DFT results

F-43m AlP(110) on I-42d CuGaS2(110); r²SCAN+rVV10 with HSE06 band edges (remark: this method missed its lab check); conduction offset (film less substrate): -0.03 eV
cubic InAs(100) covered by cubic InP(100), fit 4; r²SCAN+rVV10 (remark: this method missed its lab check); conduction offset (film less substrate): 0.71 eV; vs expt.: the interface of InP with InAs: conduction band offset 0.5 eV (InP's edge is the higher)
F-43m GaSb(110) on F-43m ZnTe(110); r²SCAN+rVV10 with HSE06 band edges (remark: this method missed its lab check); conduction offset (film less substrate): -0.63 eV; vs expt.: the interface of GaSb with ZnTe: conduction band offset 1.25 eV (in size, crystalline ZnTe on GaSb(110), photoemission)
tetragonal CuInS2(110) covered by tetragonal CuAlSe2(110), fit 2; r²SCAN+rVV10 with HSE06 band edges (remark: this method missed its lab check); conduction offset (film less substrate): 1.12 eV
cubic BP(110) covered by cubic GaN(110); r²SCAN+rVV10 with HSE06 band edges (remark: this method missed its lab check); conduction offset (film less substrate): -0.92 eV
tetragonal CuGaSe2(110) covered by cubic ZnS(110); r²SCAN+rVV10 with HSE06 band edges (remark: this method missed its lab check); conduction offset (film less substrate): 0.78 eV
cubic Ge(110) covered by cubic GaAs(110); r²SCAN+rVV10 (remark: this method missed its lab check); conduction offset (film less substrate): 0.00 eV; vs expt.: the interface of GaAs with Ge: conduction band offset 0.15 eV (in size, single crystal, approximate, non-degenerate Ge on non-degenerate GaAs, from heterojunction electrical characteristics)
chalcopyrite CuInTe2(110) covered by cubic AlSb(110); r²SCAN+rVV10 with HSE06 band edges (remark: this method missed its lab check); conduction offset (film less substrate): 0.67 eV
zinc-blende BeTe(110) covered by cubic InP(110); r²SCAN+rVV10 (remark: this method missed its lab check); conduction offset (film less substrate): -1.17 eV
cubic Si(110) covered by cubic GaAs(110); r²SCAN+rVV10 with dielectric-dependent hybrid r²SCAN band edges (remark: this method missed its lab check); conduction offset (film less substrate): 0.28 eV; vs expt.: the interface of Si with GaAs: conduction band offset 0.19 eV (GaAs's edge is the higher, (110) face, amorphous Si on GaAs(110), photoemission)
F-43m InP(110) on F-43m ZnTe(110); r²SCAN+rVV10 (remark: this method missed its lab check); conduction offset (film less substrate): -0.97 eV
rhombohedral TlBiTe2(10-14) covered by orthorhombic BaTiO3(100); r²SCAN+rVV10 with HSE06 band edges; conduction offset (film less substrate): 0.59 eV